Calculated properties

Q: What does r²SCAN give for AgCuNiSn (010) (P2<sub>1</sub>/m) (d<sub>slab</sub> = 8.6 Å)?
A: The surface formation energy is 1.00 J/m².

Q: What does PET-MAD-S 1.6 (machine-learned potential) give for LaMgPdSi<sub>2</sub> (100) (I-4m2) (d<sub>slab</sub> = 10.4 Å)?
A: The surface formation energy is 1.39 J/m².

Task: estimate the r²SCAN+SOC result for the (110) surface of TiRhCuSn (F-43m) (4.4 Å film) (remark: doubtful: it includes the strain energy of another functional's geometry).
Answer: surface formation energy 1.46 J/m²

Q: What does GGA-PBEsol give for the (110) surface of CaY2Se4 (Imma) (8.7 Å film)?
A: The surface formation energy is 0.45 J/m².

Q: What does LDA give for C<sub>5</sub>Mo<sub>2</sub>Si<sub>3</sub> (010) (Imm2) (d<sub>slab</sub> = 22.9 Å) (remark: doubtful: it includes the strain energy of another functional's geometry)?
A: The surface formation energy is 1.79 J/m².

Q: What does GGA-PBEsol give for the (11-20) surface of MgCd4Se2Te3 (R3m) (8.9 Å film)?
A: The surface formation energy is 0.28 J/m².

Q: What does PET-OMat-S (machine-learned potential) give for HfMoN<sub>2</sub> (100) (Pnma) (d<sub>slab</sub> = 10.9 Å)?
A: The surface formation energy is 2.73 J/m².

Task: estimate the HSE06 result for AgAuSb (110) (F-43m) (d<sub>slab</sub> = 18.2 Å) (remark: doubtful: it includes the strain energy of another functional's geometry).
Answer: surface formation energy 0.50 J/m²

Q: What does GGA-PBEsol give for CoFe<sub>4</sub>Mn<sub>2</sub> (11-20) (R3m) (d<sub>slab</sub> = 6.1 Å) (remark: doubtful)?
A: The surface formation energy is 3.19 J/m².

Task: estimate the r²SCAN+D3(BJ)-ATM result for Ca<sub>3</sub>PdZn<sub>8</sub> (100) (C2/m) (d<sub>slab</sub> = 8.7 Å).
Answer: surface formation energy 1.04 J/m²

Task: estimate the r²SCAN result for the (010) surface of Pb3SnSe4 (C2/m) (10.7 Å film).
Answer: surface formation energy 0.45 J/m²

Task: estimate the HSEsol result for ordered Cd<sub>0.2</sub>Zn<sub>0.8</sub>S (100) (Imm2) (d<sub>slab</sub> = 3.8 Å) (remark: doubtful: it includes the strain energy of another functional's geometry).
Answer: surface formation energy 0.40 J/m²